Computed values

Formula; Symmetry; System; Functional; Remark; Result; measured
tetragonal PdCo8; I4/mmm; -; DFT-PBEsol; -; "average DOS within approximately ±0.2 eV of the Fermi level 1.033 states/eV per atom; spin polarization around the Fermi energy -70.67 %; maximum local spin moment 1.731 μ_B"; -
rhombohedral Be2HgZnS4; R3m; -; PET-MAD-S 1.6+D3(BJ) (machine-learned potential); -; "Hill shear modulus 36.54 GPa; VRH-averaged elastic modulus E 94.78 GPa; stiffness matrix element C11 120.0 GPa; stiffness matrix element C12 49.49 GPa; stiffness matrix element C13 46.50 GPa; stiffness matrix element C33 186.9 GPa"; -
Y4HfZrP6; Cmmm; -; optB86b-vdW; doubtful: it includes the strain energy of another functional's geometry; heat of formation -1.58 eV atom⁻¹; -
hexagonal CaPt3B2; P6/mmm; -; DFT (LDA); -; cell volume per atom 13.4 Å^3/atom; -
zinc-blende GaAs; F-43m; -; r²SCANh; -; computed energy band gap 1.56 eV; band gap = 1.4 eV (cubic, 298 K)
monoclinic PtMnTe4; P2/m; -; rVV10; not the ground state; "average DOS within approximately ±0.2 eV of the Fermi level 0.557 states/eV per atom; spin polarization around the Fermi energy -13.69 %; Hill shear modulus 21.06 GPa; VRH-averaged elastic modulus E 53.97 GPa; maximum local spin moment 3.101 μ_B; Voigt-Reuss-Hill Poisson ratio ν_VRH 0.281"; -
hexagonal AlB2; P6/mmm; -; DFT (LDA); -; average DOS within approximately ±0.4 eV of the Fermi level 0.126 states/eV per atom; -
orthorhombic Cs2TiSe3; Cmcm; +1% biaxial strain in the (010) plane; SG4; -; "strain energy 0.716 meV atom⁻¹; ⟨σ_∥⟩ (tension positive) 0.393 GPa"; -